formula; space group; system; method; γ_surf [J/m²]
CaPtIn₂; Cmcm, no. 63; (170) face; r²SCAN; 0.88
SrAl2As2O7; R-3; (10-14) surface; r²SCAN; 0.96
HfMnFe₄; F-43m, no. 216; (110) face; r²SCAN; 2.31
Sc₃RuC₄; Immm, no. 71; (100) face; r²SCAN; 2.26